DFT results

cubic CaPd₂Sn (space group Fm3̄m, cubic), wavelength: 633, thickness: 10 by PBEsol, from the optical spectrum -> plasma frequency of the conduction electrons 6.33 eV
HoTa4C5 (space group I4/m) by PBEsol, quasi-harmonic to first order -> αL (directional mean, 300 K, PBEsol) 6.2 ×10⁻⁶ K⁻¹, mean linear CTE (300–1000 K, PBEsol) 7.2 ×10⁻⁶ K⁻¹, mode-averaged Grüneisen parameter at room temperature calculated with the PBEsol functional 1.98
rhombohedral Ra₃Au₂ (space group R3̄m, rhombohedral) by DFT-r2SCAN -> product λ⟨ω²⟩ of EPC constant and mean square phonon frequency 5 meV², Allen-Dynes logarithmic average frequency ωln calculated with the r2SCAN functional 5.3 meV
BaCaSnS4 (space group I-4) by vdW-DF-cx -> net spin moment 0.0 μ_B/atom
cubic MgPd₄In₃ (space group Im3̄m, cubic) by DFT-PBEsol -> crystal density 9.85 g/cm^3, electronic density of states at the Fermi level N(EF) 0.36 per eV per atom
Ti2NbCu (space group Fm-3m) by DFT-r2SCAN -> crystal density 6.74 g/cm^3, energy above the convex hull of competing phases 127 meV atom⁻¹, cohesive energy (E_coh) 4.88 eV per atom, electronic density of states at the Fermi level N(EF) 0.92 per eV per atom
Th2CuCH2 (space group Immm) by DFT-r2SCAN -> crystal density 9.54 g/cm^3, energy above the convex hull of competing phases 143 meV atom⁻¹, cohesive energy (E_coh) 5.06 eV per atom, electronic density of states at the Fermi level N(EF) 0.30 per eV per atom
Cs2AgSbI6 (space group R-3) by r²SCAN+rVV10 -> electron band mass 0.23 m₀
cubic PdTl₃I (space group Pm3̄m, cubic) by HSE06 with spin-orbit coupling -> bandgap calculated using HSE06 with SOC 0.00 eV
BiI2Cl (space group C2/m) by DFT-r2SCAN -> net spin moment 0.0 μ_B/atom
BaSrH2I2 (space group P4mm) by DFT-HSE06 -> computed Eg 3.7 eV
RbCu3Te2 (space group C2/m) by DFT-r2SCAN -> crystal density 6.02 g/cm^3, energy above the convex hull of competing phases 24 meV atom⁻¹, cohesive energy (E_coh) 3.23 eV per atom